Calculated properties

DFT (r2SCAN) run on Cr-Rh-Pt compound CrRh6Pt (space group P4/mmm) finished: fractional change in magnetic moment per fractional change in volume = 2.84, K = 250 GPa
DFT (r2SCAN) run on Sr4Hf3IrO12 (strontium hafnium iridium oxide) (space group P-1) finished: fractional change in magnetic moment per fractional change in volume = 0.10, K = 172 GPa
DFT (r2SCAN) run on BaCoRhAs2 (barium cobalt rhodium arsenide) (space group I-4m2) finished: fractional change in magnetic moment per fractional change in volume = 1.22, K = 71.7 GPa
DFT (r2SCAN) run on Y-Zr-Ga compound Y2ZrGa2 (space group P4/mbm) finished: fractional change in magnetic moment per fractional change in volume = 2.39, K = 77.6 GPa
DFT (r2SCAN) run on Ba-Zn-In compound Ba6Zn2In (space group Immm) finished: fractional change in magnetic moment per fractional change in volume = 0.87, K = 14.6 GPa
DFT (r2SCAN) run on Ca2Fe3B5 (calcium iron boride) (space group C2) finished: fractional change in magnetic moment per fractional change in volume = 4.66, K = 117 GPa
DFT (r2SCAN) run on Zr-Fe-Ru compound Zr5FeRu4 (space group P4/mmm) finished: fractional change in magnetic moment per fractional change in volume = 2.94, K = 178 GPa
r2SCAN+rVV10 run on SrCuCrTe3 (strontium copper chromium telluride) (space group Cmcm) finished: fractional change in magnetic moment per fractional change in volume = 0.56, K = 47.0 GPa
DFT (r2SCAN) run on Eu2AgSi3 (europium silver silicide) (space group Fddd) finished: fractional change in magnetic moment per fractional change in volume = 0.02, K = 62.7 GPa
DFT (r2SCAN) run on Fe5Co6Ge (iron cobalt germanide) (space group Immm) finished: fractional change in magnetic moment per fractional change in volume = 0.38, K = 195 GPa
DFT (r2SCAN) run on Cr3GeN (space group Cmcm) finished: fractional change in magnetic moment per fractional change in volume = 1.07, K = 126 GPa
DFT (r2SCAN) run on BaCaMg (space group I4mm) finished: fractional change in magnetic moment per fractional change in volume = 4.88, K = 15.7 GPa
DFT (r2SCAN) run on Nb-Fe-In compound Nb3Fe8In (space group P3m1) finished: fractional change in magnetic moment per fractional change in volume = 1.27, K = 154 GPa
r2SCAN+U run on Ag3NiF7 (silver nickel fluoride) (space group C2/m) finished: fractional change in magnetic moment per fractional change in volume = 0.08, K = 59.9 GPa
DFT (r2SCAN) run on Ba-Y compound Ba5Y (space group P4/mmm) finished: fractional change in magnetic moment per fractional change in volume = 0.14, K = 9.9 GPa
DFT (r2SCAN) run on Ti2MnFeIr2Ga2 (space group P-4m2) finished: fractional change in magnetic moment per fractional change in volume = 1.68, K = 169 GPa
DFT (r2SCAN) run on Ti-Ir-Al compound Ti2IrAl3 (space group P6_3/mmc) finished: fractional change in magnetic moment per fractional change in volume = 1.97, K = 149 GPa
DFT (r2SCAN) run on V-Cr compound V5Cr (space group Cmmm) finished: fractional change in magnetic moment per fractional change in volume = 22.3, K = 162 GPa
r2SCAN+U run on Fe3CrSn2(PO4)6 (space group R3) finished: fractional change in magnetic moment per fractional change in volume = 0.04, K = 109 GPa
r2SCAN+rVV10 run on La-Sn-Bi compound La8Sn3Bi3 (space group C2) finished: fractional change in magnetic moment per fractional change in volume = 4.01, K = 51.7 GPa
r2SCAN+U run on CuV6O15 (copper vanadium oxide) (space group P1) finished: fractional change in magnetic moment per fractional change in volume = -0.62, K = 82.5 GPa
r2SCAN+rVV10 run on Ti4NbTe8 (titanium niobium telluride) (space group C2/m) finished: fractional change in magnetic moment per fractional change in volume = 1.04, K = 51.5 GPa
r2SCAN+U+rVV10 run on Ag3MnCl7 (silver manganese chloride) (space group Cm) finished: fractional change in magnetic moment per fractional change in volume = 0.54, K = 25.6 GPa
DFT (r2SCAN) run on FeCo2NiN (space group P4/mmm) finished: fractional change in magnetic moment per fractional change in volume = 0.70, K = 213 GPa
DFT (r2SCAN) run on V-Pd-Cu compound VPd5Cu4 (space group Pmma) finished: fractional change in magnetic moment per fractional change in volume = 1.38, K = 172 GPa
r2SCAN+rVV10 run on EuIn2P2 (europium indium phosphide) (space group P6_3/mmc) finished: fractional change in magnetic moment per fractional change in volume = 0.01, K = 60.6 GPa
DFT (r2SCAN) run on Ba3CrS5 (barium chromium sulfide) (space group P6_3/mcm) finished: fractional change in magnetic moment per fractional change in volume = 0.23, K = 45.6 GPa
DFT (r2SCAN) run on Mg-Mn-Au compound Mg5MnAu6 (space group Immm) finished: fractional change in magnetic moment per fractional change in volume = 0.24, K = 95.5 GPa
DFT (r2SCAN) run on Fe-Co-Al compound FeCo3Al4 (space group P4/mmm) finished: fractional change in magnetic moment per fractional change in volume = 2.91, K = 161 GPa
r2SCAN+U run on Sr2NiRuO6 (strontium nickel ruthenium oxide) (space group Fm-3m) finished: fractional change in magnetic moment per fractional change in volume = 0.01, K = 154 GPa
DFT (r2SCAN) run on Co5Ge3 (cobalt germanide) (space group C2/c) finished: fractional change in magnetic moment per fractional change in volume = 2.90, K = 150 GPa
DFT (r2SCAN) run on Y-Co-Rh compound Y4CoRh (space group C2/c) finished: fractional change in magnetic moment per fractional change in volume = 1.71, K = 56.4 GPa